DFT results

Cu diffusion along the Σ5 (210)[001] symmetric tilt grain boundary in fcc Ir / r²SCAN (remark: this method missed its lab check) / E_segr vs the solute in its ground-state site in bulk Ir (<0 = bound) -0.21 eV